According to a model fitted to full electron-phonon transport (PBEsol, on bands fitted to HSE06's, with spin-orbit coupling), Hf1 S2 in P-3m1 (carriers: holes) (remark: not converged) has a peak directionally averaged thermoelectric power factor for holes, predicted by a model fit to full matrix elements of 5.2 μW/(cm K²).